{"formula": "CsRbGe2Cl6", "sg": "Pm", "case": "-1.6% uniaxial strain along [100]", "xc": "hybrid DFT (HSE06)", "theoretical smallest direct gap [eV]": 4.634}
{"formula": "rhombohedral MoTiCN", "sg": "R3m, #160", "xc": "DFT (PBE)", "a [Å]": 3.041, "unit-cell edge length c [Å]": 15.09, "crystal density [g cm⁻³]": 6.998, "nearest-neighbor distance averaged over all atoms [Å]": 2.128}
{"formula": "ZnAl", "sg": "Fd-3m", "case": "on the lattice of LiAl", "xc": "DFT (r2SCAN)", "density of states within about 0.2 eV of the Fermi energy [states/eV per atom]": 0.340, "average band velocity magnitude at E_F [10⁵ m/s]": 13.61}
{"formula": "monoclinic TaSbO₅", "sg": "Pm, #6", "case": "(001)-plane biaxial strain: -4.5%", "xc": "DFT (PBE)", "theoretical smallest direct gap [eV]": 2.538}
{"formula": "rhombohedral Pb₄ZnSe₄S₄", "sg": "R3m, #160", "xc": "PET-OMAD-S (machine-learned potential)", "softest optical mode frequency at q = 0 (negative if unstable) [cm-1]": 15.25}
{"formula": "monoclinic AlScN₂", "sg": "C2/m, #12", "xc": "PET-OMAD-S (machine-learned potential)", "V/N [Å3/atom]": 9.8}
{"formula": "tetragonal VTiO₄", "sg": "I-4m2, #119", "case": "(110)-plane biaxial strain: -1%", "xc": "DFT (PBEsol)", "net magnetic moment μ [μB per atom]": 0.15}
{"formula": "rock-salt cerium antimonide", "case": "(001) plane strained biaxially by +2%, remaining dimensions unchanged", "xc": "DFT (PBEsol)", "remark": "doubtful", "density of states within about 0.2 eV of the Fermi energy [states/eV per atom]": 3.422, "spin polarization near E_F [%]": 89.11}